Simulation summary

| formula | method | remark | result |
|---|---|---|---|
| Si38Ta62 glass | r²SCAN | a learned potential made the glass; not converged | absolute Seebeck coefficient at 300 K -2.5 μV/K |
| amorphous Ge32Se44S24 | r²SCAN+rVV10 | a learned potential made the glass; this method failed its lab check; its conductivities tend to be low | 600 K thermal conductivity by the Allen-Feldman (AF) method 0.162 W/m·K |
| amorphous As22Se62Si16 | r²SCAN with HSE06's shift | a learned potential made the glass; this method failed a lab check: Tauc gap, between like materials | computed Tauc bandgap Eg 1.983 eV |
| amorphous Si28Ge6Se47Te19 | r²SCAN+rVV10 | a learned potential made the glass | mass density 3.759 g cm⁻³; Young's modulus 13.418 GPa; mean coordination number 2.670; average bond length 2.378 angstrom; energy of formation from the elements -0.263 eV atom⁻¹ |
| amorphous S29Sb18Se53 | r²SCAN+rVV10 | a learned potential made the glass; its conductivities tend to be high | amorphous limit of thermal conductivity (Cahill–Pohl) at 300 K 0.26 W/m·K; Cahill-Pohl minimum thermal conductivity at high temperature 0.26 W/m·K; longitudinal speed of sound 2.17 km s⁻¹; shear wave velocity 1.14 km s⁻¹ |
| Co87P13 glass | r²SCAN | a learned potential made the glass; this method failed its lab check | phonon contribution to the thermal conductivity at 300 K 0.94 W/m·K |
| amorphous Ge20Se6Te74 | r²SCAN+rVV10 | a learned potential made the glass | εs 37.7 |
| amorphous Sb26Si7Te67 | r²SCAN with HSE06's shift | a learned potential made the glass; this method failed a lab check: Tauc gap, between like materials | computed Tauc bandgap Eg 0.788 eV |